{"compound": "VSi₂ (vanadium disilicide)", "space_group": "P6₂22", "system": "C40, [011̄0](0001) shear, all other σ_ij = 0", "method": "r2SCAN", "shear modulus (at small strain) [GPa]": 146}
{"compound": "(0001̄)-oriented 4H-SiC in which every outermost carbon atom carries one hydrogen atom", "system": "etch step (*Si)3CH + NF2(g) → (*Si)3C• + NHF2(g) (NF2• taking H), simulation box with 0.98 nm² in-plane area", "method": "transition-state theory on HSE06-D3(BJ)//r2SCAN+rVV10", "remark": "this method missed its lab check on barriers; on the hexagonally stacked one of this polytype's two terraces; semilocal DFT tends to lower or remove radicals' barriers; the products lie above the transition state", "log10 of the rate of crossing the barrier in s⁻¹ (from the gas at 1 Torr, per free site, 25 °C)": -9.9, "log10 of the rate of crossing the barrier in s⁻¹ (from the gas at 1 Torr, per free site, 250 °C)": -4.5, "log10 of the rate of crossing the barrier in s⁻¹ (from the gas at 1 Torr, per free site, 600 °C)": -1.5}